First-principles data

## β-phase Si₃N₄(0001) with NH₂ at 6.0 and NH at 6.0 per nm², following replacement of 6.0 NH₂ per nm² with Cl, one impact of a neutral 25 eV Ar atom, normal incidence, aim point 0.1 Å from the highest-lying Si, line–atom distances 1.00 Å (Cl, 1.7 Å above top) and 0.10 Å (Si, 0.1 Å below top), 0 K slab, depth = distance below the highest host atom, negative when above
r2SCAN molecular dynamics results
remark: one trajectory, not a mean
distance from the projectile to its nearest atom (at 1.2 fs): 3.66 Å
distance from the projectile to its nearest atom (at 7.1 fs): 3.04 Å
distance from the projectile to its nearest atom (at 13 fs): 2.45 Å
distance from the projectile to its nearest atom (at 19 fs): 1.95 Å
distance from the projectile to its nearest atom (at 24.2 fs): 1.79 Å
distance from the projectile to its nearest atom (at 27.1 fs): 1.86 Å

## Si(100)-(2×1), with one F on each dimer atom, one impact of a neutral 25 eV Kr atom, incident along the normal, aimed at a point 0.1 Å from the highest Si atom, on a line that passes 0.59 Å from F 1.5 Å above the top and 0.10 Å from Si at the top, slab at 0 K, depths below the host's highest atom, negative above it
r2SCAN molecular dynamics results
remark: one trajectory, not a mean
distance from the projectile to its nearest atom (at 69.9 fs): 2.23 Å
distance from the projectile to its nearest atom (at 180.5 fs): 3.08 Å
distance from the projectile to its nearest atom (at 303.5 fs): 3.69 Å
distance from the projectile to its nearest atom (at 411.5 fs): 3.25 Å
distance from the projectile to its nearest atom (at 519.5 fs): 3.60 Å